When In₇GaSb₂₄S₄₈ (Cm) is calculated with HSE06+D3, the magnetic moment is 0.00 μB per atom.